First-principles data

An O atom (neighbours In at 2.07 Å (which has 5 O), In at 2.12 Å (5 O), In at 2.18 Å (6 O), In at 2.22 Å (6 O)) in a-In–Ga–Zn–O with cation ratio In:Ga:Zn = 10:1:1 (no defects, quench #6, broadening = 1 eV, energy calibrated to expt. ZnO peak) was studied in r2SCAN with a full core hole (remark: such values missed their lab check; a learned potential made the glass), where its onset of the O K-edge absorption (where the cross-section reaches 0.25 Mb) equals 531.93 eV, its centroid of the O K-edge absorption (over 528 to 548 eV) equals 538.47 eV, its peak energy of the O K-edge absorption (1st of 3 peaks) equals 533.5 eV, its peak energy of the O K-edge absorption (2nd of 3 peaks) equals 536.5 eV and its peak energy of the O K-edge absorption (3rd of 3 peaks) equals 539.3 eV.
An O atom (neighbours Ga at 1.77 Å (which has 4 O), In at 2.13 Å (4 O), In at 2.14 Å (6 O); 2.95 Å from the defect) at an O vacancy (charge 0; the missing O was bonded to 3 Ga; nearest metals Ga at 1.5 Å, In at 2.2 Å, Ga at 2.8 Å, Ga at 2.9 Å and Ga at 3.4 Å) in a-InGaO (In:Ga = 1:2) (1 eV broadening applied, energy calibrant: measured ZnO peak) was studied in LAK with a full core hole on r2SCAN geometries (remark: such values missed their lab check; a learned potential made the glass), where its onset of the O K-edge absorption (where the cross-section reaches 0.25 Mb) equals 531.91 eV, its centroid of the O K-edge absorption (over 528 to 548 eV) equals 538.70 eV, its peak energy of the O K-edge absorption (1st of 2 peaks) equals 533.8 eV and its peak energy of the O K-edge absorption (2nd of 2 peaks) equals 537.8 eV.
Within LAK with a full core hole on r2SCAN geometries, an O atom (neighbours Zn at 1.97 Å (which has 4 O), Zn at 1.98 Å (4 O), In at 2.10 Å (6 O), In at 2.27 Å (6 O)) in a-InZnO (In:Zn = 1:2) (no defects, quench #5, broadening = 1 eV, energy calibrated to expt. ZnO peak) (remark: such values missed their lab check; a learned potential made the glass) is found to have an onset of the O K-edge absorption (where the cross-section reaches 0.25 Mb) of 532.02 eV, a centroid of the O K-edge absorption (over 528 to 548 eV) of 538.41 eV, a peak energy of the O K-edge absorption (1st of 4 peaks) of 533.5 eV, a peak energy of the O K-edge absorption (2nd of 4 peaks) of 536.9 eV, a peak energy of the O K-edge absorption (3rd of 4 peaks) of 538.4 eV and a peak energy of the O K-edge absorption (4th of 4 peaks) of 542.9 eV.
The mean spectrum of 8 random O atoms in amorphous InGaZnO4 (cooled at 270 K/ps) (defect-free, quenched sample 6, 1 eV broadening, energy scale calibrated to ZnO's measured peak) was studied in r2SCAN with a full core hole (remark: such values missed their lab check; a learned potential made the glass), where its onset of the O K-edge absorption (where the cross-section reaches 0.25 Mb) equals 532.08 eV, its centroid of the O K-edge absorption (over 528 to 548 eV) equals 538.53 eV and its peak energy of the O K-edge absorption (the only peak) equals 534.3 eV.
Within r2SCAN with half a core hole, an O atom (neighbours Ga at 1.86 Å (which has 5 O), In at 2.10 Å (6 O), In at 2.12 Å (6 O)) in a-In–Ga–Zn–O with cation ratio In:Ga:Zn = 3:2:1 (no defects, quench #7, broadening = 1 eV, energy calibrated to expt. ZnO peak) (remark: such values missed their lab check; a learned potential made the glass) is found to have an onset of the O K-edge absorption (where the cross-section reaches 0.25 Mb) of 531.90 eV, a centroid of the O K-edge absorption (over 528 to 548 eV) of 538.85 eV, a peak energy of the O K-edge absorption (1st of 3 peaks) of 533.2 eV, a peak energy of the O K-edge absorption (2nd of 3 peaks) of 535.3 eV and a peak energy of the O K-edge absorption (3rd of 3 peaks) of 540.0 eV.
An O atom (neighbours Ga at 1.82 Å (which has 4 O), In at 2.12 Å (6 O), In at 2.19 Å (5 O)) in a-In–Ga–Zn–O with cation ratio In:Ga:Zn = 1:2:1 (no defects, quench #8, broadening = 1 eV, energy calibrated to expt. ZnO peak) was studied in LAK with a full core hole on r2SCAN geometries (remark: such values missed their lab check; a learned potential made the glass), where its onset of the O K-edge absorption (where the cross-section reaches 0.25 Mb) equals 531.97 eV, its centroid of the O K-edge absorption (over 528 to 548 eV) equals 538.46 eV, its peak energy of the O K-edge absorption (1st of 3 peaks) equals 533.8 eV, its peak energy of the O K-edge absorption (2nd of 3 peaks) equals 536.6 eV and its peak energy of the O K-edge absorption (3rd of 3 peaks) equals 545.3 eV.
An O atom (neighbours Ga at 1.85 Å (which has 4 O), Ga at 1.88 Å (5 O), Zn at 1.95 Å (4 O)) in a-GaZnO (Ga:Zn = 1:1) (no defects, quench #1, broadening = 1 eV, energy calibrated to expt. ZnO peak) was studied in r2SCAN with a full core hole (remark: such values missed their lab check; a learned potential made the glass), where its onset of the O K-edge absorption (where the cross-section reaches 0.25 Mb) equals 532.79 eV, its centroid of the O K-edge absorption (over 528 to 548 eV) equals 538.98 eV, its peak energy of the O K-edge absorption (1st of 3 peaks) equals 534.5 eV, its peak energy of the O K-edge absorption (2nd of 3 peaks) equals 537.7 eV and its peak energy of the O K-edge absorption (3rd of 3 peaks) equals 540.0 eV.
Within r2SCAN with a full core hole, an O atom (neighbours Ga at 1.84 Å (which has 4 O), Zn at 2.01 Å (4 O), In at 2.05 Å (5 O)) in a-In–Ga–Zn–O with cation ratio In:Ga:Zn = 1:3:2 (no defects, quench #5, broadening = 1 eV, energy calibrated to expt. ZnO peak) (remark: such values missed their lab check; a learned potential made the glass) is found to have an onset of the O K-edge absorption (where the cross-section reaches 0.25 Mb) of 531.96 eV, a centroid of the O K-edge absorption (over 528 to 548 eV) of 538.53 eV, a peak energy of the O K-edge absorption (1st of 2 peaks) of 537.8 eV and a peak energy of the O K-edge absorption (2nd of 2 peaks) of 544.6 eV.
Within LAK with a full core hole on r2SCAN geometries, an O atom (neighbours Zn at 2.00 Å (which has 4 O), Zn at 2.01 Å (4 O), Zn at 2.03 Å (4 O), Zn at 2.07 Å (4 O)) in a-GaZnO (Ga:Zn = 1:5) (no defects, quench #1, broadening = 1 eV, energy calibrated to expt. ZnO peak) (remark: such values missed their lab check; a learned potential made the glass) is found to have an onset of the O K-edge absorption (where the cross-section reaches 0.25 Mb) of 531.50 eV, a centroid of the O K-edge absorption (over 528 to 548 eV) of 538.41 eV, a peak energy of the O K-edge absorption (1st of 2 peaks) of 534.0 eV and a peak energy of the O K-edge absorption (2nd of 2 peaks) of 537.3 eV.
Within LAK with a full core hole on r2SCAN geometries, an O atom (neighbours In at 2.15 Å (which has 5 O), In at 2.23 Å (5 O), In at 2.27 Å (6 O), In at 2.27 Å (6 O)) in amorphous In-Ga-Zn oxide (In:Ga:Zn = 2:1:1) (defect-free, quenched sample 7, 1 eV broadening, energy scale calibrated to ZnO's measured peak) (remark: such values missed their lab check; a learned potential made the glass) is found to have an onset of the O K-edge absorption (where the cross-section reaches 0.25 Mb) of 531.23 eV, a centroid of the O K-edge absorption (over 528 to 548 eV) of 538.20 eV, a peak energy of the O K-edge absorption (1st of 4 peaks) of 532.8 eV, a peak energy of the O K-edge absorption (2nd of 4 peaks) of 536.1 eV, a peak energy of the O K-edge absorption (3rd of 4 peaks) of 538.8 eV and a peak energy of the O K-edge absorption (4th of 4 peaks) of 547.2 eV.
The mean spectrum of 8 random O atoms in a-InZnO (In:Zn = 5:1) (no defects, quench #6, broadening = 1 eV, energy calibrated to expt. ZnO peak) was studied in LAK with a full core hole on r2SCAN geometries (remark: such values missed their lab check; a learned potential made the glass), where its onset of the O K-edge absorption (where the cross-section reaches 0.25 Mb) equals 531.47 eV, its centroid of the O K-edge absorption (over 528 to 548 eV) equals 538.20 eV, its peak energy of the O K-edge absorption (1st of 2 peaks) equals 533.3 eV and its peak energy of the O K-edge absorption (2nd of 2 peaks) equals 538.1 eV.
An O atom (neighbours In at 2.10 Å (which has 6 O), In at 2.13 Å (6 O), In at 2.18 Å (5 O), In at 2.39 Å (4 O); 3.07 Å from the defect) at an O vacancy (charge 0; the missing O was bonded to 4 In; nearest metals In at 1.9 Å, In at 2.2 Å, In at 2.3 Å, In at 2.7 Å and In at 3.9 Å) in amorphous In-Ga-Zn oxide (In:Ga:Zn = 4:1:1) (1 eV broadening, energy scale calibrated to ZnO's measured peak) was studied in LAK with a full core hole on r2SCAN geometries (remark: such values missed their lab check; a learned potential made the glass), where its onset of the O K-edge absorption (where the cross-section reaches 0.25 Mb) equals 530.80 eV, its centroid of the O K-edge absorption (over 528 to 548 eV) equals 538.04 eV, its peak energy of the O K-edge absorption (1st of 2 peaks) equals 532.9 eV and its peak energy of the O K-edge absorption (2nd of 2 peaks) equals 538.5 eV.
An O atom (neighbours Zn at 2.05 Å (which has 5 O), In at 2.07 Å (5 O), In at 2.20 Å (5 O), In at 2.38 Å (6 O); 3.78 Å from the defect) at an O vacancy (charge 0; the missing O was bonded to 3 In and 1 Zn; nearest metals Zn at 1.8 Å, In at 1.8 Å, In at 2.5 Å, In at 2.7 Å and Zn at 3.8 Å) in a-InZnO (In:Zn = 2:1) (1 eV broadening applied, energy calibrant: measured ZnO peak) was studied in r2SCAN with a full core hole (remark: such values missed their lab check; a learned potential made the glass), where its onset of the O K-edge absorption (where the cross-section reaches 0.25 Mb) equals 531.09 eV, its centroid of the O K-edge absorption (over 528 to 548 eV) equals 538.00 eV, its peak energy of the O K-edge absorption (1st of 2 peaks) equals 534.7 eV and its peak energy of the O K-edge absorption (2nd of 2 peaks) equals 537.9 eV.
An O atom (neighbours Zn at 1.96 Å (which has 4 O), Zn at 2.02 Å (4 O), Zn at 2.08 Å (3 O), In at 2.26 Å (6 O); 2.35 Å from the defect) at an O vacancy (charge 0; the missing O was bonded to 4 Zn; nearest metals Zn at 1.6 Å, Zn at 1.6 Å, Zn at 1.7 Å, Zn at 2.1 Å and Ga at 3.5 Å) in a-In–Ga–Zn–O with cation ratio In:Ga:Zn = 5:1:6 (1 eV broadening applied, energy calibrant: measured ZnO peak) was studied in r2SCAN with half a core hole (remark: such values missed their lab check; a learned potential made the glass), where its onset of the O K-edge absorption (where the cross-section reaches 0.25 Mb) equals 531.83 eV, its centroid of the O K-edge absorption (over 528 to 548 eV) equals 538.36 eV, its peak energy of the O K-edge absorption (1st of 2 peaks) equals 534.4 eV and its peak energy of the O K-edge absorption (2nd of 2 peaks) equals 543.5 eV.
An O atom (neighbours Ga at 1.85 Å (which has 4 O), Ga at 1.85 Å (4 O), In at 2.31 Å (5 O); 2.44 Å from the defect) at an O vacancy (charge 0; the missing O was bonded to 2 In and 2 Ga; nearest metals In at 1.9 Å, Ga at 2.1 Å, Ga at 2.2 Å, In at 2.4 Å and Zn at 2.9 Å) in amorphous In-Ga-Zn oxide (In:Ga:Zn = 2:1:2) (1 eV broadening, energy scale calibrated to ZnO's measured peak) was studied in r2SCAN with a full core hole (remark: such values missed their lab check; a learned potential made the glass; it may ionize in a larger cell), where its onset of the O K-edge absorption (where the cross-section reaches 0.25 Mb) equals 531.67 eV, its centroid of the O K-edge absorption (over 528 to 548 eV) equals 538.69 eV, its peak energy of the O K-edge absorption (1st of 4 peaks) equals 533.2 eV, its peak energy of the O K-edge absorption (2nd of 4 peaks) equals 536.2 eV, its peak energy of the O K-edge absorption (3rd of 4 peaks) equals 543.3 eV and its peak energy of the O K-edge absorption (4th of 4 peaks) equals 546.4 eV.
An O atom (of a hydroxyl; neighbours Zn at 1.93 Å (which has 4 O), Zn at 2.01 Å (4 O); H at 0.970 Å; 0.97 Å from the defect) at interstitial H (charge +1; as a hydroxyl; nearest metals Zn at 2.5 Å, Zn at 2.7 Å, Zn at 2.8 Å, Ga at 2.8 Å and Ga at 3.1 Å) in a-GaZnO (Ga:Zn = 1:2) (1 eV broadening applied, energy calibrant: measured ZnO peak) was studied in r2SCAN with a full core hole (remark: such values missed their lab check; a learned potential made the glass; includes a lasting rearrangement of the glass), where its onset of the O K-edge absorption (where the cross-section reaches 0.25 Mb) equals 533.36 eV, its centroid of the O K-edge absorption (over 528 to 548 eV) equals 539.39 eV, its peak energy of the O K-edge absorption (1st of 2 peaks) equals 537.5 eV and its peak energy of the O K-edge absorption (2nd of 2 peaks) equals 544.3 eV.
An O atom (neighbours Zn at 1.91 Å (which has 4 O), Zn at 1.92 Å (4 O), In at 2.07 Å (5 O)) in a-In–Ga–Zn–O with cation ratio In:Ga:Zn = 3:1:2 (no defects, quench #5, broadening = 1 eV, energy calibrated to expt. ZnO peak) was studied in r2SCAN with a full core hole (remark: such values missed their lab check; a learned potential made the glass), where its onset of the O K-edge absorption (where the cross-section reaches 0.25 Mb) equals 531.54 eV, its centroid of the O K-edge absorption (over 528 to 548 eV) equals 538.40 eV and its peak energy of the O K-edge absorption (the only peak) equals 536.5 eV.
Within r2SCAN with half a core hole, an O atom (neighbours Ga at 1.87 Å (which has 4 O), Ga at 1.90 Å (4 O), Ga at 2.03 Å (4 O); 2.38 Å from the defect) at an O vacancy (charge 0; the missing O was bonded to 1 In and 2 Ga; nearest metals Ga at 1.4 Å, In at 1.7 Å, Ga at 2.6 Å, Ga at 3.5 Å and Ga at 3.5 Å) in amorphous In-Ga oxide (In:Ga = 1:5) (1 eV broadening, energy scale calibrated to ZnO's measured peak) (remark: such values missed their lab check; a learned potential made the glass; includes a lasting rearrangement of the glass) is found to have an onset of the O K-edge absorption (where the cross-section reaches 0.25 Mb) of 531.66 eV, a centroid of the O K-edge absorption (over 528 to 548 eV) of 538.76 eV, a peak energy of the O K-edge absorption (1st of 3 peaks) of 535.7 eV, a peak energy of the O K-edge absorption (2nd of 3 peaks) of 538.5 eV and a peak energy of the O K-edge absorption (3rd of 3 peaks) of 544.2 eV.
Within r2SCAN with a full core hole, an O atom (neighbours Ga at 1.86 Å (which has 4 O), Zn at 2.07 Å (5 O), Zn at 2.09 Å (4 O), In at 2.25 Å (5 O)) in amorphous In-Ga-Zn oxide (In:Ga:Zn = 1:1:4) (defect-free, quenched sample 5, 1 eV broadening, energy scale calibrated to ZnO's measured peak) (remark: such values missed their lab check; a learned potential made the glass) is found to have an onset of the O K-edge absorption (where the cross-section reaches 0.25 Mb) of 532.09 eV, a centroid of the O K-edge absorption (over 528 to 548 eV) of 538.68 eV, a peak energy of the O K-edge absorption (1st of 3 peaks) of 533.8 eV, a peak energy of the O K-edge absorption (2nd of 3 peaks) of 542.2 eV and a peak energy of the O K-edge absorption (3rd of 3 peaks) of 547.2 eV.
An O atom (neighbours Ga at 1.79 Å (which has 4 O), Zn at 2.05 Å (4 O), In at 2.15 Å (5 O), Zn at 2.39 Å (4 O)) in a-In–Ga–Zn–O with cation ratio In:Ga:Zn = 1:1:2 (no defects, quench #7, broadening = 1 eV, energy calibrated to expt. ZnO peak) was studied in r2SCAN with a full core hole (remark: such values missed their lab check; a learned potential made the glass), where its onset of the O K-edge absorption (where the cross-section reaches 0.25 Mb) equals 531.48 eV, its centroid of the O K-edge absorption (over 528 to 548 eV) equals 538.64 eV, its peak energy of the O K-edge absorption (1st of 3 peaks) equals 532.8 eV, its peak energy of the O K-edge absorption (2nd of 3 peaks) equals 534.8 eV and its peak energy of the O K-edge absorption (3rd of 3 peaks) equals 538.5 eV.
Within r2SCAN with a full core hole, an O atom (of a hydroxyl; neighbours Ga at 1.91 Å (which has 4 O), Ga at 1.98 Å (5 O), In at 2.50 Å (6 O); H at 0.983 Å; 0.98 Å from the defect) at interstitial H (charge +1; as a hydroxyl; nearest metals Ga at 2.4 Å, Ga at 2.5 Å, Ga at 2.8 Å, Ga at 2.8 Å and In at 3.2 Å) in a-In–Ga–Zn–O with cation ratio In:Ga:Zn = 2:3:1 (1 eV broadening applied, energy calibrant: measured ZnO peak) (remark: such values missed their lab check; a learned potential made the glass) is found to have an onset of the O K-edge absorption (where the cross-section reaches 0.25 Mb) of 534.59 eV, a centroid of the O K-edge absorption (over 528 to 548 eV) of 539.86 eV, a peak energy of the O K-edge absorption (1st of 2 peaks) of 537.3 eV and a peak energy of the O K-edge absorption (2nd of 2 peaks) of 540.2 eV.
Within r2SCAN with a full core hole, an O atom (neighbours In at 2.04 Å (which has 6 O), In at 2.09 Å (6 O), In at 2.18 Å (5 O)) in a-InGaO (In:Ga = 2:1) (no defects, quench no. 6, restructured to lower energy, spectral broadening 1 eV, energy calibration based on the experimental peak position of ZnO) (remark: such values missed their lab check; a learned potential made the glass) is found to have an onset of the O K-edge absorption (where the cross-section reaches 0.25 Mb) of 531.40 eV, a centroid of the O K-edge absorption (over 528 to 548 eV) of 538.40 eV, a peak energy of the O K-edge absorption (1st of 2 peaks) of 533.2 eV and a peak energy of the O K-edge absorption (2nd of 2 peaks) of 540.3 eV.
Within r2SCAN with a full core hole, an O atom (neighbours Zn at 1.92 Å (which has 4 O), Zn at 1.93 Å (4 O), Zn at 1.98 Å (4 O), Zn at 2.11 Å (5 O)) in a-InZnO (In:Zn = 1:5) (no defects, quench #6, broadening = 1 eV, energy calibrated to expt. ZnO peak) (remark: such values missed their lab check; a learned potential made the glass) is found to have an onset of the O K-edge absorption (where the cross-section reaches 0.25 Mb) of 531.79 eV, a centroid of the O K-edge absorption (over 528 to 548 eV) of 538.63 eV, a peak energy of the O K-edge absorption (1st of 4 peaks) of 534.5 eV, a peak energy of the O K-edge absorption (2nd of 4 peaks) of 537.5 eV, a peak energy of the O K-edge absorption (3rd of 4 peaks) of 540.3 eV and a peak energy of the O K-edge absorption (4th of 4 peaks) of 546.0 eV.
Within r2SCAN with half a core hole, the mean spectrum of 8 random O atoms in a-GaZnO (Ga:Zn = 2:1) (no defects, quench #8, broadening = 1 eV, energy calibrated to expt. ZnO peak) (remark: such values missed their lab check; a learned potential made the glass) is found to have an onset of the O K-edge absorption (where the cross-section reaches 0.25 Mb) of 532.73 eV, a centroid of the O K-edge absorption (over 528 to 548 eV) of 539.24 eV, a peak energy of the O K-edge absorption (1st of 2 peaks) of 536.0 eV and a peak energy of the O K-edge absorption (2nd of 2 peaks) of 538.3 eV.
An O atom (neighbours Ga at 1.91 Å (which has 4 O), Zn at 2.02 Å (4 O), Zn at 2.07 Å (4 O), In at 2.21 Å (6 O)) in a-In–Ga–Zn–O with cation ratio In:Ga:Zn = 2:1:3 (no defects, quench #3, broadening = 1 eV, energy calibrated to expt. ZnO peak) was studied in r2SCAN with half a core hole (remark: such values missed their lab check; a learned potential made the glass), where its onset of the O K-edge absorption (where the cross-section reaches 0.25 Mb) equals 532.39 eV, its centroid of the O K-edge absorption (over 528 to 548 eV) equals 538.64 eV, its peak energy of the O K-edge absorption (1st of 3 peaks) equals 534.5 eV, its peak energy of the O K-edge absorption (2nd of 3 peaks) equals 536.7 eV and its peak energy of the O K-edge absorption (3rd of 3 peaks) equals 538.3 eV.
An O atom (neighbours Ga at 1.84 Å (which has 5 O), Ga at 1.85 Å (4 O), Ga at 1.94 Å (5 O), Ga at 2.30 Å (5 O)) in amorphous Ga-Zn oxide (Ga:Zn = 5:1) (defect-free, quenched sample 2, 1 eV broadening, energy scale calibrated to ZnO's measured peak) was studied in r2SCAN with half a core hole (remark: such values missed their lab check; a learned potential made the glass), where its onset of the O K-edge absorption (where the cross-section reaches 0.25 Mb) equals 533.19 eV, its centroid of the O K-edge absorption (over 528 to 548 eV) equals 540.17 eV, its peak energy of the O K-edge absorption (1st of 4 peaks) equals 535.1 eV, its peak energy of the O K-edge absorption (2nd of 4 peaks) equals 539.7 eV, its peak energy of the O K-edge absorption (3rd of 4 peaks) equals 543.3 eV and its peak energy of the O K-edge absorption (4th of 4 peaks) equals 546.8 eV.
Within LAK with a full core hole on r2SCAN geometries, an O atom (neighbours Ga at 1.91 Å (which has 4 O), Zn at 2.05 Å (4 O), In at 2.27 Å (5 O), In at 2.32 Å (5 O); 2.73 Å from the defect) at an O vacancy (charge 0; the missing O was bonded to 3 In; nearest metals In at 1.7 Å, In at 1.9 Å, In at 2.0 Å, In at 3.6 Å and Zn at 3.7 Å) in a-In–Ga–Zn–O with cation ratio In:Ga:Zn = 3:1:1 (1 eV broadening applied, energy calibrant: measured ZnO peak) (remark: such values missed their lab check; a learned potential made the glass) is found to have an onset of the O K-edge absorption (where the cross-section reaches 0.25 Mb) of 531.18 eV, a centroid of the O K-edge absorption (over 528 to 548 eV) of 538.28 eV, a peak energy of the O K-edge absorption (1st of 2 peaks) of 534.0 eV and a peak energy of the O K-edge absorption (2nd of 2 peaks) of 537.9 eV.
An O atom (neighbours Ga at 1.83 Å (which has 4 O), Ga at 2.01 Å (6 O), In at 2.11 Å (5 O)) in a-InGaO (In:Ga = 1:1) (no defects, quench #5, broadening = 1 eV, energy calibrated to expt. ZnO peak) was studied in r2SCAN with half a core hole (remark: such values missed their lab check; a learned potential made the glass), where its onset of the O K-edge absorption (where the cross-section reaches 0.25 Mb) equals 531.79 eV, its centroid of the O K-edge absorption (over 528 to 548 eV) equals 538.98 eV, its peak energy of the O K-edge absorption (1st of 4 peaks) equals 535.4 eV, its peak energy of the O K-edge absorption (2nd of 4 peaks) equals 537.4 eV, its peak energy of the O K-edge absorption (3rd of 4 peaks) equals 539.9 eV and its peak energy of the O K-edge absorption (4th of 4 peaks) equals 542.1 eV.
An O atom (neighbours Ga at 1.86 Å (which has 5 O), Ga at 1.86 Å (4 O), Ga at 1.89 Å (5 O)) in amorphous Ga2O3 (no defects, quench #8, broadening = 1 eV, energy calibrated to expt. ZnO peak) was studied in r2SCAN with half a core hole (remark: such values missed their lab check; a learned potential made the glass), where its onset of the O K-edge absorption (where the cross-section reaches 0.25 Mb) equals 533.09 eV, its centroid of the O K-edge absorption (over 528 to 548 eV) equals 539.63 eV, its peak energy of the O K-edge absorption (1st of 3 peaks) equals 535.1 eV, its peak energy of the O K-edge absorption (2nd of 3 peaks) equals 537.7 eV and its peak energy of the O K-edge absorption (3rd of 3 peaks) equals 540.6 eV.